Calculations on trigonal K3MgCd2F9 in #164 with DFT-r2SCAN (remark: doubtful: the cell and its end members may not have kept one structure) yield a KMgF3–KCdF3 mixing energy (Pm-3m endmembers as reference) of -0.694 meV per atom.